First-principles data

RPBE predicts that atomic N adsorbed on bare TiN(111), ending in Ti (adsorbate loading of 1.08 per nm²) (remark: the slab's magnetism is unchecked) has a shortest N(adsorbate)-Ti(surface) bond length of 1.95 Å.